Simulation summary

| Compound | Symmetry | Theory | Mixing energy relative to CdTe and ZnTe in the F-43m structure [meV per atom] |
|---|---|---|---|
| ordered Zn0.25Cd0.75Te | P-43m | Stillinger-Weber (force field) | 7.734 |
| ZnCdTe2 | P-4m2 | Stillinger-Weber (force field) | 10.39 |